Crystal; Case; Method; Remark; Result
H-terminated Si₀.₅Ge₀.₅(100)-(2×1) with one H per dimer atom; "etch step (*Si)GeH3 → *SiH + GeH2(g) (GeH2 leaving; once the site has reacted with 2 H2), Ge center with initial d(Ge–H) = 1.53, 1.53, 1.54 Å and d(Ge–Si) = 2.40 Å, breaking both the 1.53 and 2.40 Å bonds, cell area 1.22 nm²"; r2SCAN+rVV10; "its k-points omit Γ, so the gap may be too wide; one random arrangement of the alloy"; "vacuum-aligned HOMO level of the starting slab -5.11 eV; slab LUMO energy vs. vacuum before the reaction step -3.30 eV"
OH-terminated Si(111) (one OH per top-layer Si); etch step (*Si)3Si(OH) + HF(g) + HF(g) → (*Si)2SiF(OH) + *SiH + HF(g) (HF breaking the Si-Si back bond, with a second HF as the proton's relay), periodic slab with a lateral area of 1.15 nm²; r2SCAN+rVV10; its k-points omit Γ, so the gap may be too wide; "vacuum-aligned HOMO level of the starting slab -4.56 eV; slab LUMO energy vs. vacuum before the reaction step -3.26 eV; vacuum-referenced energy of the slab's highest occupied state after reaction and desorption of any volatile product -4.92 eV; vacuum-referenced energy of the slab's lowest unoccupied state after reaction and desorption of any volatile product -3.53 eV"
OH-terminated α-cristobalite SiO₂(101) with 4.9 OH nm⁻² as single silanols; "reaction O-ZnMe* + NH3 → O-Zn(NH2)* + CH4 (co-reactant's ligand exchange; following O-H* + ZnMe2 → O-ZnMe* + CH4; the grafted Zn is bonded to one O of the surface), periodic cell with a 1.63 nm² cross section"; r2SCAN+rVV10; -; "vacuum-referenced highest occupied level of the unreacted slab -7.17 eV; energy of the slab's lowest unoccupied state relative to the vacuum level before reaction -1.55 eV; vacuum-referenced highest occupied level of the reacted slab once any volatile product has desorbed -6.12 eV; E_LUMO − E_vac of the slab after reaction, with any gaseous byproduct removed -1.65 eV"
Cl/NH-terminated β-Si₃N₄(0001) (6.0 Cl/nm², 6.0 NH/nm²); "etch step (*N)2SiCl2 + HCl(g) → (*N)SiCl3 + *NH (HCl breaking the Si-N back bond; once the site has reacted with 1 HCl; the site also has a dative bond to *NH2), periodic slab with a lateral area of 1.50 nm²"; r2SCAN+rVV10; one edge is a state of the slab's back; "vacuum-aligned HOMO level of the starting slab -6.60 eV; slab LUMO energy vs. vacuum before the reaction step -2.32 eV"
Ge(110), with one H on each top Ge atom; etch step (*Ge)(*GeH)2GeH + I(g) → (*Ge)(*GeH)2Ge• + HI(g) (I• taking H), 1.36 nm² cell; r2SCAN+rVV10; its k-points omit Γ, so the gap may be too wide; "vacuum-aligned HOMO level of the starting slab -4.97 eV; slab LUMO energy vs. vacuum before the reaction step -2.84 eV; vacuum-referenced energy of the slab's highest occupied state after reaction and desorption of any volatile product -4.88 eV; vacuum-referenced energy of the slab's lowest unoccupied state after reaction and desorption of any volatile product -4.07 eV"
amorphous Ta₂O₅ slab terminated with OH at an areal density of 4.7 nm⁻²; etch step HF(g) → F (on 1 Ta) + H (on 1 OH) (HF splitting its H-F bond, starting over Ta and O), periodic slab with a lateral area of 1.27 nm²; r2SCAN+rVV10; "one patch of a glass that a learned potential made; the surface is metastable, as it has a lower form"; "vacuum-aligned HOMO level of the starting slab -6.64 eV; slab LUMO energy vs. vacuum before the reaction step -2.91 eV; Δμ_⊥ per cell (initial surface → TS, outward positive) 0.06 e Å"
(111) face of Cu₂O with no preadsorbed species; etch step HF(g) → F (on 1 Cu) + H (on 1 O), with the surface's Cu-Cu, Cu-Cu and Cu-Cu formed, and Cu-Cu, Cu-Cu, Cu-Cu, Cu-Cu, Cu-Cu and Cu-Cu parted (HF splitting its H-F bond, starting over Cu and O), periodic slab with a lateral area of 1.24 nm²; r2SCAN+rVV10; "the starting surface has a lower form; the surface is metastable, as it has a lower form"; "vacuum-aligned HOMO level of the starting slab -5.20 eV; slab LUMO energy vs. vacuum before the reaction step -4.31 eV; change in outward dipole moment per cell from the initial surface to the adsorbed products -0.02 e Å"
amorphous Si2N2O with 1.7 NH2, 3.4 OH and 3.4 NH per nm²; etch step (*N)(*O)2Si(NH2) + HF(g) + HF(g) → (*O)2SiF(NH2) + *NH + HF(g) (HF breaking the Si-N back bond, with a second HF as the proton's relay), at the Si that starts bonded to O at 1.63, O at 1.64, N at 1.71 and N at 1.72 Å, whose 1.72 Å bond breaks, 1.18 nm² cell; r2SCAN+rVV10; "its edge-sharing tetrahedra may be unusually reactive; one patch of a glass that a learned potential made; one site of one small amorphous model; the surface is metastable, as it has a lower form"; "vacuum-referenced energy of the slab's highest occupied state after reaction and desorption of any volatile product -5.44 eV; vacuum-referenced energy of the slab's lowest unoccupied state after reaction and desorption of any volatile product -1.08 eV; change in outward dipole moment per cell after the reaction step and removal of any gaseous product, relative to the surface before the step 0.09 e Å"
clean AlAs(001)-c(4×4)β; reaction PH2C(CH3)3(g) → PHC(CH3)3* + H* (dissociative adsorption) at the two atoms of one dimer (bare As and bare As), centre dimer within its dimer block, A = 1.28 nm²; r2SCAN+rVV10; its k-points omit Γ, so the gap may be too wide; "vacuum-referenced highest occupied level of the unreacted slab -5.33 eV; energy of the slab's lowest unoccupied state relative to the vacuum level before reaction -4.15 eV"
AlN(101̄0) slab whose top Al atoms each carry one OH and whose top N atoms each carry one H; reaction O-H* + TiCl4 → O-TiCl3* + HCl (first ligand exchange), periodic cell with a 0.93 nm² cross section; r2SCAN+rVV10; -; "vacuum-referenced highest occupied level of the unreacted slab -6.95 eV; energy of the slab's lowest unoccupied state relative to the vacuum level before reaction -1.85 eV"